reaction Ir(C2H4)2(acac)* → Ir(C2H4)(acac)* + C2H4* on Ir(111) precovered with 7.4 O per nm², 1.61 nm² cell, acac: acetylacetonate
functional: harmonic transition-state theory on RPBE//rev-vdW-DF2
remark: may be too fast, as any rise to the separated fragments isn't counted; the reactant is unbound in this method, so this means little
base-10 logarithm of the forward reaction rate constant in s⁻¹ at 200 °C: 7.7
base-10 logarithm of the forward reaction rate constant in s⁻¹ at 300 °C: 9.1
base-10 logarithm of the forward reaction rate constant in s⁻¹ at 400 °C: 10.1

Ru(acac)3* → Ru(CH3C(O)CHC(CH2)O)(acac)2* + H* step on ruthenium (0001) bearing 15.7 adsorbed Si atoms per nm², 1.59 nm² cell, acac: acetylacetonate
functional: harmonic transition-state theory on rev-vdW-DF2
remark: this method missed its lab check on clean surfaces' barriers; the search may have missed a lower arrangement of the layer
base-10 logarithm of the forward reaction rate constant in s⁻¹ at 200 °C: 5.8
base-10 logarithm of the forward reaction rate constant in s⁻¹ at 300 °C: 7.0
base-10 logarithm of the forward reaction rate constant in s⁻¹ at 400 °C: 7.8
base-10 logarithm of the per-site reverse rate constant in s⁻¹ at 300 °C and unit coverages: -11.6
log₁₀ of the surface reaction probability per collision from the gas phase at 300 °C: -3.5

Rh(acac)(CO)2* → Rh(CO)2* + acac* on Rh(111) with 11.4 Al per nm² preadsorbed, 1.57 nm² cell, acac: acetylacetonate
functional: harmonic transition-state theory on optB88-vdW//rev-vdW-DF2
remark: the same calculation in rev-vdW-DF2 missed its lab check on clean surfaces' barriers; the surface itself rearranges; a bond is so stretched that an adsorbate may be little more than its pieces; it may split as it lands; the layer has a lower arrangement that the search missed; the barrier may be far too high, as the path may not begin at the reactant's lowest pose; the layer rearranges into a higher form than its reference, and a lower one may exist; the search may have missed a lower arrangement of the layer; may be too fast, as any rise to the separated fragments isn't counted
base-10 logarithm of the forward reaction rate constant in s⁻¹ at 200 °C: 7.2
base-10 logarithm of the forward reaction rate constant in s⁻¹ at 300 °C: 8.1
base-10 logarithm of the forward reaction rate constant in s⁻¹ at 400 °C: 8.8